DFT results

We ran r²SCAN on an In atom (bonded to 5 O; to 6 O without the defect; 2.58 Å from the defect) at an O vacancy (charge +2; the missing O was bonded to 3 In and 1 Zn; nearest metals In at 2.2 Å, Zn at 2.3 Å, In at 2.4 Å, In at 2.6 Å and Ga at 3.1 Å) in InGaZnO4 in the amorphous state (remark: not checked against measurements; a learned potential made the glass; without the cell's charged background, about 0.2 eV higher per unit of positive charge; with the core hole its sign may differ) and found that its In 1s binding energy shift without final-state effects, relative to the In average in the defect-free film is 0.26 eV and its initial-state ΔBE(In 1s) vs. the same atom without the defect is 0.49 eV.